Computed values

At the DFT-HSE06 level, Ni4O9P2 in P21/c shows a calculated band-gap energy of 4.4 eV.
According to DFT-HSE06, InK3O3 in P-1 has a calculated band-gap energy of 3.4 eV.
At the DFT-HSE06 level, C7H5CdN3S2 in P21/c shows a calculated band-gap energy of 4.3 eV.
According to r2SCAN+U, UPb2RbBr8 in P2/m has a calculated band-gap energy of 1.5 eV.
According to DFT-r2SCAN, PtSrF6 in R-3 has a calculated band-gap energy of 3.3 eV.
At the DFT-HSE06 level, CrLi4AsO6 in C2 shows a calculated band-gap energy of 4.9 eV.
At the DFT-HSE06 level, RhSc3Si3 in C2/m shows a calculated band-gap energy of 0.0 eV.
According to DFT-r2SCAN, Au2AgPtCa4 in R-3m has a calculated band-gap energy of 0.0 eV.
At the DFT-r2SCAN level, Mo2Y2C3 in C2/m shows a calculated band-gap energy of 0.0 eV.
According to DFT-HSE06, Co2Gd5O12 in P1 has a calculated band-gap energy of 1.7 eV.
At the DFT-r2SCAN level, Al11ZnLaO19 in P63mc shows a calculated band-gap energy of 4.9 eV.
At the DFT-HSE06 level, MgCs2GeO4 in Pc shows a calculated band-gap energy of 5.4 eV.
According to DFT-HSE06, C12H10CoKN10 in C2/c has a calculated band-gap energy of 5.9 eV.
According to DFT-HSE06, Co2PbCs3F9 in P-3m1 has a calculated band-gap energy of 5.1 eV.
According to DFT-HSE06, ordered Ni3As0.5P0.5 in Amm2 has a calculated band-gap energy of 0.0 eV.
According to DFT-HSE06, U2MnK2S6 in C2/m has a calculated band-gap energy of 2.1 eV.
According to DFT-HSE06, BiLuO2 in R-3m has a calculated band-gap energy of 0.0 eV.
At the DFT-r2SCAN level, Na2TlCO7P in P21/m shows a calculated band-gap energy of 1.8 eV.
According to DFT-HSE06, C14H12O8S4 in P-1 has a calculated band-gap energy of 1.6 eV.
At the r2SCAN+U level, ZnCrTiP3O12 in R3c shows a calculated band-gap energy of 2.5 eV.
According to DFT-HSE06, Ta2CaSr3O9 in P21/c has a calculated band-gap energy of 5.4 eV.
According to DFT-HSE06, Rb2HgPdBr6 in I4/mmm has a calculated band-gap energy of 1.5 eV.
At the DFT-HSE06 level, PuSe2Cl4 in P-1 shows a calculated band-gap energy of 0.0 eV.
According to DFT-r2SCAN, TmAsS in Pnma (remark: 4f levels left out) has a calculated band-gap energy of 0.0 eV.